- 3C-SiC, Si-site Mo, charge +2, no free-carrier scattering, 1e20 defects/cm³: PBEsol (partly with r2SCAN force constants) + T-matrix and Boltzmann transport (remark: the same calculation in r2SCAN missed its lab check on dopants that give free carriers; from a small supercell, whose images affect the defect strongly) mean phonon-defect scattering rate τ⁻¹ at 2 THz from the mass perturbation V_M alone 0.55 ns⁻¹, mean phonon-defect scattering rate τ⁻¹ at 3 THz from the mass perturbation V_M alone 4.1 ns⁻¹, mean phonon-defect scattering rate τ⁻¹ at 4 THz from the mass perturbation V_M alone 25 ns⁻¹, mean phonon-defect scattering rate τ⁻¹ at 6 THz from the mass perturbation V_M alone 290 ns⁻¹, mean phonon-defect scattering rate τ⁻¹ at 8 THz from the mass perturbation V_M alone 82 ns⁻¹, mean phonon-defect scattering rate τ⁻¹ at 12 THz from the mass perturbation V_M alone 58 ns⁻¹
- α-Al2O3 (R-3c), Pd on Al's site, charge +1, no free-carrier scattering, 1e20 defects/cm³: r2SCAN + T-matrix and Boltzmann transport (remark: this method missed its lab check on dopants that give free carriers) mean phonon-defect scattering rate τ⁻¹ at 2 THz from the mass perturbation V_M alone 0.80 ns⁻¹, mean phonon-defect scattering rate τ⁻¹ at 3 THz from the mass perturbation V_M alone 6.5 ns⁻¹, mean phonon-defect scattering rate τ⁻¹ at 4 THz from the mass perturbation V_M alone 50 ns⁻¹, mean phonon-defect scattering rate τ⁻¹ at 6 THz from the mass perturbation V_M alone 190 ns⁻¹, mean phonon-defect scattering rate τ⁻¹ at 8 THz from the mass perturbation V_M alone 81 ns⁻¹, mean phonon-defect scattering rate τ⁻¹ at 12 THz from the mass perturbation V_M alone 42 ns⁻¹
- rhombohedral ZnInGaO₄ (R3m, No. 160), O-site F, ordered model, (1 Ga + 3 Zn)-coordinated O site, charge +1, no free-carrier scattering, 1e20 defects/cm³: r2SCAN + T-matrix and Boltzmann transport (remark: this method missed its lab check on dopants that give free carriers; the real, disordered material conducts heat much less well) mean phonon-defect scattering rate τ⁻¹ at 0.5 THz from the mass perturbation V_M alone 1.1e-05 ns⁻¹, mean phonon-defect scattering rate τ⁻¹ at 1 THz from the mass perturbation V_M alone 0.00017 ns⁻¹, mean phonon-defect scattering rate τ⁻¹ at 1.5 THz from the mass perturbation V_M alone 0.00087 ns⁻¹, mean phonon-defect scattering rate τ⁻¹ at 2 THz from the mass perturbation V_M alone 0.0030 ns⁻¹, mean phonon-defect scattering rate τ⁻¹ at 3 THz from the mass perturbation V_M alone 0.023 ns⁻¹, mean phonon-defect scattering rate τ⁻¹ at 4 THz from the mass perturbation V_M alone 0.043 ns⁻¹
- β-Ga₂O₃, Ga-site Pt, octahedral Ga site, charge +1, no free-carrier scattering, 1e20 defects/cm³: HSE06 (partly with r2SCAN force constants) + T-matrix and Boltzmann transport (remark: the same calculation in r2SCAN missed its lab check on dopants that give free carriers) mean phonon-defect scattering rate τ⁻¹ at 1.5 THz from the mass perturbation V_M alone 2.2 ns⁻¹, mean phonon-defect scattering rate τ⁻¹ at 2 THz from the mass perturbation V_M alone 13 ns⁻¹, mean phonon-defect scattering rate τ⁻¹ at 3 THz from the mass perturbation V_M alone 99 ns⁻¹, mean phonon-defect scattering rate τ⁻¹ at 4 THz from the mass perturbation V_M alone 55 ns⁻¹, mean phonon-defect scattering rate τ⁻¹ at 6 THz from the mass perturbation V_M alone 28 ns⁻¹
- C (Fd-3m), Ru on C's site, neutral, 1e20 defects/cm³: PBEsol (partly with r2SCAN force constants) + T-matrix and Boltzmann transport (remark: the same calculation in r2SCAN missed its lab check; from a small supercell, whose images affect the defect strongly) mean phonon-defect scattering rate τ⁻¹ at 4 THz from the mass perturbation V_M alone 4.2 ns⁻¹, mean phonon-defect scattering rate τ⁻¹ at 6 THz from the mass perturbation V_M alone 57 ns⁻¹, mean phonon-defect scattering rate τ⁻¹ at 8 THz from the mass perturbation V_M alone 780 ns⁻¹, mean phonon-defect scattering rate τ⁻¹ at 12 THz from the mass perturbation V_M alone 120 ns⁻¹, mean phonon-defect scattering rate τ⁻¹ at 16 THz from the mass perturbation V_M alone 62 ns⁻¹, mean phonon-defect scattering rate τ⁻¹ at 24 THz from the mass perturbation V_M alone 79 ns⁻¹
- zinc-blende Ge₀.₅Si₀.₅, Ge-site In, ordered model, charge -1, no free-carrier scattering, 1e20 defects/cm³: r2SCAN + T-matrix and Boltzmann transport (remark: this method missed its lab check on dopants that give free carriers; the real, disordered material conducts heat much less well) mean phonon-defect scattering rate τ⁻¹ at 0.5 THz from the mass perturbation V_M alone 0.0033 ns⁻¹, mean phonon-defect scattering rate τ⁻¹ at 1 THz from the mass perturbation V_M alone 0.062 ns⁻¹, mean phonon-defect scattering rate τ⁻¹ at 1.5 THz from the mass perturbation V_M alone 0.42 ns⁻¹, mean phonon-defect scattering rate τ⁻¹ at 2 THz from the mass perturbation V_M alone 2.5 ns⁻¹, mean phonon-defect scattering rate τ⁻¹ at 3 THz from the mass perturbation V_M alone 28 ns⁻¹, mean phonon-defect scattering rate τ⁻¹ at 4 THz from the mass perturbation V_M alone 16 ns⁻¹
- wurtzite ZnO (P63mc), Er on Zn's site, charge +1, no free-carrier scattering, 1e20 defects/cm³: r2SCAN + T-matrix and Boltzmann transport (remark: this method missed its lab check on dopants that give free carriers; the longest shear waves are probably too slow) mean phonon-defect scattering rate τ⁻¹ at 0.5 THz from the mass perturbation V_M alone 0.032 ns⁻¹, mean phonon-defect scattering rate τ⁻¹ at 1 THz from the mass perturbation V_M alone 0.60 ns⁻¹